Calculated properties

| compound | space group | theory | theoretical Eg [eV] |
|---|---|---|---|
| HgCs₂P₂S₆ | R3̄m, no. 166 | r²SCAN+rVV10 | 0.00 |
| CsH2ClF8 | P-1 | DFT-HSE06 | 3.98 |